DFT results

crystal  case  functional  remark  result
hydroxylated monoclinic ZrO2(-111), with 4.5 bridging OH per nm²  Cl atom (bonded to Hf, and to Zr of the surface; accepting an H bond from O; one of 2 alike) of intact adsorbed HfCp2Cl2, coverage 0.75 per nm²  HSE06 ΔSCF on r2SCAN+rVV10 geometries  not checked against measurements; partly dissociated, with a bond stretched by over 18%; at best metastable, as a reacted form is lower; a bond of the surface opens  core-level Cl 2p3/2 binding-energy shift (relative to Cl bonded to Hf in gaseous HfCp2Cl2) -0.71 eV
pristine β-Ga$_2$O$_3$(010)  Cl atom (in Cl4Ta; bonded to Ta) of reacted TaCl5 (split into Cl4Ta (on Ga and O) and Cl (on Ga)), coverage 0.73 per nm²  r2SCAN ΔSCF on r2SCAN+rVV10 geometries  not checked against measurements; the surface is metastable, as it has a lower form; other products may be lower  core-level Cl 2p3/2 binding-energy shift (relative to Cl bonded to Ta in gaseous TaCl5, a mean over 5 such atoms) -1.54 eV; initial-state part of the Cl 2p3/2 shift (relative to Cl bonded to Ta in gaseous TaCl5, a mean over 5 such atoms) -0.57 eV; final-state (screening) part of the Cl 2p3/2 shift (relative to Cl bonded to Ta in gaseous TaCl5, a mean over 5 such atoms) -0.97 eV
AlN(0001) surface with three F atoms per four surface Al atoms  Cl atom (bonded to Si, and to Al of the surface) of intact adsorbed SiMe3Cl, coverage 1.00 per nm²  HSE06 ΔSCF on r2SCAN+rVV10 geometries  not checked against measurements; the slab has an unscreened polarization field; at best metastable, as a reacted form is lower; a bond of the surface opens  core-level Cl 2p3/2 binding-energy shift (relative to Cl bonded to Si in gaseous SiMe3Cl) 1.36 eV
bare Cu(111)  Cl atom (bonded to W, and to 2 Cu of the surface; one of 2 alike) of intact adsorbed WCl5, coverage 1.14 per nm²  PBEsol ΔSCF on r2SCAN+rVV10 geometries  not checked against measurements; may be in another magnetic state  core-level Cl 2p3/2 binding-energy shift (relative to Cl bonded to H in gaseous HCl, after adding the adsorbate-free surface's work function) -4.05 eV
surface-hydroxylated m-HfO$_2$($\bar{1}$11) (2.3 OH_t and 2.3 OH_br per nm²)  Cl atom (in AlClHO; bonded to Al) of the adsorbed product of the step O-AlMeCl* + H2O → O-AlCl(OH)* + CH4 (earlier: AlMe2Cl monomer binds at O-H and loses Me as CH4), coverage 0.76 per nm²  r2SCAN ΔSCF on r2SCAN+rVV10 geometries  not checked against measurements; the product may have lower forms  core-level Cl 2p3/2 binding-energy shift (relative to Cl bonded to Al in gaseous AlMe2Cl) -0.89 eV; initial-state part of the Cl 2p3/2 shift (relative to Cl bonded to Al in gaseous AlMe2Cl) -0.10 eV; final-state (screening) part of the Cl 2p3/2 shift (relative to Cl bonded to Al in gaseous AlMe2Cl) -0.79 eV
clean W(110)  Cl atom (bonded to 3 W of the surface) of the adsorbed product of the step TiCl4 → TiCl3* + Cl*, coverage 0.88 per nm²  PBEsol ΔSCF on r2SCAN+rVV10 geometries  not checked against measurements; the product may have lower forms  core-level Cl 2p3/2 binding-energy shift (relative to Cl bonded to Ti in gaseous TiCl4, after adding the adsorbate-free surface's work function) -1.46 eV
clean Ge(100)-p(2×2) surface with asymmetric dimers  Cl atom (in Cl3Ti; bonded to Ti, and to Ge of the surface) of the adsorbed product of the step TiCl4 → TiCl3* + Cl*, coverage 0.78 per nm²  PBEsol ΔSCF on r2SCAN+rVV10 geometries  not checked against measurements; the product may have lower forms  core-level Cl 2p3/2 binding-energy shift (relative to Cl bonded to Ti in gaseous TiCl4) -2.05 eV
clean Co(0001)  Cl atom (bonded to 3 Co of the surface; one of 3 alike) of reacted PCl3 (split into P (on Co) and 3 × Cl (on Co)), coverage 1.19 per nm²  RPBE ΔSCF on r2SCAN+rVV10 geometries  not checked against measurements; other products may be lower  core-level Cl 2p3/2 binding-energy shift (relative to Cl bonded to P in gaseous PCl3, after adding the adsorbate-free surface's work function) -2.91 eV